{"formula": "H3O⁺-assisted hydrolysis of GeH(SiH3)(OH)–SiH3 (a cluster mimicking SiGe) at the Ge–Si bond in water", "case": "3 additional explicit water molecules, 1 M etchant, direct pathway without adduct formation", "xc": "r2SCAN-D4/SMD//B3LYP-D4", "remark": "this method missed its lab check; a structure keeps a stray imaginary mode; probably too high, as the hydronium must stay beside the bond", "free-energy barrier from the separated reactants for Ge–O bond formation and Ge–Si bond cleavage with hydrogen transfer at 25 °C [kJ mol⁻¹]": 177.8}
{"formula": "SiO2(101) (α-cristobalite, single SiOH: 4.9 nm⁻²)", "case": "C atom (in a molecule with no bond to the surface; bonded to 2 H, O and C; one of 3 alike) of intact adsorbed B(OEt)3, areal coverage of 0.61 per square nanometer", "xc": "HSE06 ΔSCF on r2SCAN+rVV10 geometries", "remark": "not checked against measurements", "core-level C 1s binding-energy shift (relative to C bonded to 2 H, O and C in gaseous B(OEt)3) [eV]": 0.45}
{"formula": "amorphous 1:4:1 indium-gallium-zinc oxide", "case": "In atom (bonded to 5 O at 2.01 to 2.19 Å), pristine, quenched model 3", "xc": "r2SCAN with semicore states", "remark": "such values missed their lab check, which had only other elements; a learned potential made the glass", "C_Q(¹¹⁵In) [MHz]": 313}
{"formula": "V2N", "sg": "P-31m", "case": "O migration by the interstitial mechanism, in the fastest direction, within the (001) plane, under 1 bar of O2, as if the solution stayed dilute and no compound formed", "xc": "r2SCAN + harmonic transition-state theory", "remark": "not checked against measurements; one saddle of the network is mostly a move of host atoms, with an assumed prefactor; beyond the dilute limit, so only a formal value", "log10 permeability in atoms/(m·s) at 100 °C": 28.1, "log10 permeability in atoms/(m·s) at 400 °C": 23.2, "log10 permeability in atoms/(m·s) at 800 °C": 21.0}
{"formula": "cubic Si", "sg": "Fd-3m", "case": "Pt on an interstitial site at the Shockley partial with a 90° angle between Burgers vector and dislocation line, Burgers vector 1/6⟨112⟩, line along ⟨110⟩, glide plane (111), core structure: glide set, with the double-period reconstruction, one defect per 15.4 Å of line", "xc": "DFT-r2SCAN", "nearest-neighbor distance of Pt in bulk, q = 0 [angstrom]": 2.40, "Löwdin atomic charge on Pt in the bulk (q = 0) [e]": 0.32, "relaxation volume Ω_rel in the bulk for charge state 0 [Å3]": 14.0}
{"formula": "H in place of one Rh atom 1.2 Å below the Rh(110) surface", "case": "H sits at the side of the vacancy, whose formation is included", "xc": "BEEF-vdW on rescaled rev-vdW-DF2 geometries", "remark": "the same calculation in rev-vdW-DF2 missed its lab check on pure metals", "substitutional energy of H in place of Rh (H from ½ H2 gas, Rh to bulk Rh) [eV]": 1.16, "E_seg (vs. equivalent site 5.2 Å deep, negative when this site is preferred) [eV]": -0.51}
{"formula": "Hf at the Σ3 (112)[1-10] symmetric tilt grain boundary in fcc Cu", "case": "one solute atom per 0.63 nm²", "xc": "DFT-PBEsol", "remark": "the same calculation in r2SCAN missed its lab check", "impurity segregation energy from substitutional solution in bulk copper, energetically most favourable site (negative if bound) [eV]": -0.53}
{"formula": "intermediate of the gas-phase ligand exchange MgCp2 + AlH3 → MgHCp + AlH2Cp", "case": "total spin 0, having both the existing and the new bonds", "xc": "ωB97M-V//ωB97X-D3(BJ)", "remark": "not checked against measurements", "enthalpy relative to the separated reactants at 298 K [kJ mol⁻¹]": -85.1}
{"formula": "carbon-doped oxide (SiCOH) with one CH3 per Si (amorphous Si22C22O33H66 model)", "case": "reaction Si-O + H2S → Si-SH + H-O of one molecule with one Si-O bond, one site picked for a low-lying TS, d(Si–O) = 1.64 Å, ∠Si–O–Si = 127°, attacked Si bound to 3 O + 1 C, leaving O to 2 Si", "xc": "rev-vdW-DF2 on r2SCAN+rVV10 geometries", "remark": "not checked against measurements; the glass is a bond-switching model", "energy of the molecular precursor state relative to the gas-phase molecule plus the empty glass [eV]": -0.44}
{"formula": "amorphous Ga2O3", "case": "O atom (bonded to 3 Ga; 3.15 Å from the defect) at an O vacancy holding two H (charge +2; as one H on metal and a hydroxyl; the missing O was bonded to 3 Ga; nearest metals Ga at 1.8 Å, Ga at 1.8 Å, Ga at 2.3 Å, Ga at 2.9 Å and Ga at 3.3 Å)", "xc": "DFT-r2SCAN", "remark": "such values missed their lab check; a learned potential made the glass", "¹⁷O quadrupole coupling constant (C_Q) [MHz]": 5.88, "EFG tensor asymmetry": 0.51}
{"formula": "amorphous 3:2:1 indium-gallium-zinc oxide", "case": "In atom (bonded to 4 O and 1 H; to 5 O without the defect; 1.90 Å from the defect) at an O vacancy holding one H (charge +1; as H on metal; the missing O was bonded to 1 In, 1 Ga and 2 Zn; nearest metals In at 2.0 Å, Zn at 2.1 Å, Zn at 2.3 Å, Ga at 2.5 Å and In at 3.6 Å)", "xc": "DFT-r2SCAN", "remark": "such values missed their lab check, which had only other elements; a learned potential made the glass; includes a lasting rearrangement of the glass", "C_Q(¹¹⁵In) [MHz]": -110, "EFG tensor asymmetry": 0.80}
{"formula": "bare (0001) face of beta-Si3N4", "case": "reacted Mo(CO)6 (split into C5MoO5 (on N and Si) and CO (on N and Si)), areal coverage of 0.67 per square nanometer", "xc": "r2SCAN on r2SCAN+rVV10 geometries", "remark": "the surface is metastable, as it has a lower form; other products may be lower", "adsorption-induced vacuum level shift ΔE_vac (relative to the surface without adsorbate) [eV]": 0.46}
{"formula": "Br/Pd(111) with 5.1 Br atoms nm⁻² adsorbed on the originally clean surface", "case": "reaction Br(g) → Br(surface), in-plane supercell area: 0.79 nm2", "xc": "r2SCAN+rVV10", "remark": "this method missed its lab check; its electronic state is in doubt; r2SCAN+rVV10's magnetism here may be an artefact", "average ΔE of reaction over the coverage range from zero to the present coverage [eV]": -3.25}
{"formula": "Si vacancy with added 4 H near the interface of SiO2 on the polar faces of 4H-SiC", "case": "0.7 Å deep in 4H-SiC, interface 1, Si-face (0001) 4H-SiC/SiO2", "xc": "DFT-HSE06", "remark": "one site in one model; the defect moves or rebonds away from this site; includes a wider rearrangement of the stack; a broken-symmetry spin state; its depth differs with its charge; not checked against measurements", "energy required to remove 4 H as free atoms, with the charge staying at +2 [eV]": 9.65}
{"formula": "reaction Ru(C6H6)(chd)* → Ru(chd)* + C6H6* on Ru(0001) precovered with 7.5 CO per nm²", "case": "1.59 nm² cell, chd: 1,3-cyclohexadiene", "xc": "r2SCAN+rVV10//rev-vdW-DF2", "remark": "the same calculation in rev-vdW-DF2 missed its lab check on clean surfaces' barriers; the path may rise further; any barrier to entering the layer is left out; only an estimate, as no saddle converged", "TS energy vs. gas-phase reactant [eV]": -1.44}
{"formula": "HfSiO4", "sg": "I41/amd", "case": "B on Si's site next to Ti on Hf's site, charge 0, spin 1/2, about Cs symmetry, nucleus: O with 1 Ti at 2.03 Å, 1 B at 2.27 Å and 1 Hf at 2.31 Å, with the most spin", "xc": "r2SCAN on HSE06 geometries", "remark": "a lower, rearranged state exists", "¹⁷O quadrupole coupling constant [MHz]": -14.4, "∫(ρ↑ − ρ↓) dV over the atom's Voronoi cell [electrons]": 0.898}
{"formula": "monolayer MoS2, after adsorbing 8.6 Cl per nm²", "case": "removal of one surface atom as MoCl5(g), 1.40 nm² cell", "xc": "RPBE//r2SCAN+rVV10", "remark": "not checked against measurements; a rebuilt layer, which a real surface needn't reach; an upper bound", "energy cost of removal at the easiest site found, with any ligands abstracted from the surface [eV]": 0.17}
{"formula": "the transition state of the gas-phase abstraction Sn(CH3)4 + NH2 → Sn(CH2)(CH3)3 + NH3", "case": "doublet path", "xc": "ωB97X-D3(BJ)", "breaking C–H bond length [angstrom]": 1.30, "Mayer bond order of the breaking C–H bond": 0.56, "distance between the N and H atoms of the bond being made [angstrom]": 1.30, "Mayer's bond order for the nascent nitrogen-hydrogen bond": 0.52}
{"formula": "zinc-blende GaAs", "sg": "F-43m", "case": "antisite gallium on the arsenic sublattice, net magnetization 1 μB (q = -1), 0 μB (q = -2)", "xc": "DD-r2SCAN", "remark": "such barriers missed their lab check, and real ones can be far lower", "classical electron capture barrier at charge -1 from the configuration coordinate diagram [eV]": 0.11, "Marcus-theory energy barrier to electron capture, initial charge -1 [eV]": 0.19, "nonradiative hole capture barrier in the Marcus approximation, charge state -2 before capture [eV]": 0.35}
{"formula": "Al-terminated θ-CuAl2(110) / 3 atomic planes of N-terminated rock-salt TiN(111) / Al-terminated θ-CuAl2(110) junction", "case": "bottom layer first, near-coincidence cell with 7, 19 and 7 surface unit cells, strain no more than 1.8%, twist angles between neighbouring crystals' close-packed directions θ1 = 10°, θ2 = 10°", "xc": "RPBE", "remark": "the same calculation in r2SCAN missed its lab check; an idealized interface; a layer is distorted or partly rebuilt; a lower structure may exist", "work of adhesion of the top CuAl2 on TiN [J m⁻²]": 1.14}
{"formula": "c-In2O3", "case": "magnesium substituting for indium adjacent to magnesium substituting for indium, charge -1, spin 1/2, on the In site with 6 O at a mean 2.18 Å and the In site with 6 O at a mean 2.19 Å, about C1 symmetry, nucleus: Mg with 6 O at 2.12 to 2.26 Å, part of the defect, 2.26 Å from the atom with the most spin", "xc": "DFT-HSE06", "remark": "this charge is never the stable one; the isotropic part lacks core polarization", "magnesium-25 hyperfine interaction along the principal axis of weakest coupling [MHz]": 1.31, "²⁵Mg principal hyperfine coupling constant of intermediate magnitude [MHz]": 1.94, "²⁵Mg principal hyperfine coupling constant of largest magnitude [MHz]": 1.95}
{"formula": "amorphous gallium-zinc oxide (2:1 Ga:Zn)", "case": "Zn atom (bonded to 4 O; 3.43 Å from the defect) at an O vacancy holding one H (charge -1; as H on metal; the missing O was bonded to 3 Ga; nearest metals Ga at 1.7 Å, Ga at 1.8 Å, Ga at 2.2 Å, Zn at 2.9 Å and Ga at 3.1 Å)", "xc": "DFT-r2SCAN", "remark": "not checked against measurements; a learned potential made the glass; metals trap two of the electrons; without the cell's charged background, about 0.2 eV higher per unit of positive charge; with the core hole its sign may differ", "Zn 1s XPS binding energy shift (initial-state approximation) referenced to the mean of all Zn sites in the defect-free film [eV]": -0.11, "Zn 1s BE shift (initial state only, same atom, defective minus pristine) [eV]": 0.01}
{"formula": "tetragonal (P42/nmc) phase of HfO2 doped with Ca on 6.25% of cation sites, with 3.12% of the O sites vacant for charge compensation", "case": "-2% biaxial strain relative to the polar phase's (001) plane, lowest-energy orientation for this phase, one Hf30Ca2O62 SQS cell", "xc": "DFT (LDA)", "remark": "the same calculation in r2SCAN+rVV10 missed its lab check; the tetragonal cell is distorted, and is tetragonal only on average", "relative energy with respect to the ferroelectric Pca2_1 film [meV per formula unit]": -14.5}
{"formula": "TiN(100) surface without adsorbates", "case": "one impact of a neutral 15 eV Ar atom, normal incidence (polar angle 0°), impact parameter 0.1 Å to the highest atom (N), 0.10 Å to top N and 0.10 Å to Ti 2.2 Å below the top, slab temperature 0 K, at the force maximum on the projectile", "xc": "RPBE on r2SCAN geometries", "remark": "not checked against measurements; one trajectory, not a mean", "E_pot − E_pot(slab at rest, projectile at ∞) [eV]": 10.63}